{"compound": "ordered Zr₀.₅Hf₀.₅O₂", "space_group": "Pmmn, no. 59", "system": "(010) surface plane, 7.1 Å film", "method": "DFT (PBE)", "calculated VBM–CBM gap [eV]": 3.5}
{"compound": "In₂GaPAs₂", "space_group": "P3m1, no. 156", "system": "neutral Ga_{As} (next to 3 Ga and 1 In), 24-atom cell", "method": "DFT (PBE)", "calculated highest occupied to lowest unoccupied eigenvalue gap [eV]": 0.000}
{"compound": "NbWS₃Te", "space_group": "P3m1, no. 156", "system": "P_{S} (site 2 of 3), 1 in 12", "method": "PBE+D3(BJ)", "cell length a [angstrom]": 3.255, "length of lattice vector c [angstrom]": 12.65, "average bond length at the dopant site (3 nearest neighbors) [angstrom]": 2.421, "ΔV/V (per-atom volumes) [%]": 0.990}
{"compound": "Mg₆Te₅Se", "space_group": "P31m, no. 157", "method": "DFT (PBEsol)", "conduction-band effective mass [m0]": 0.18}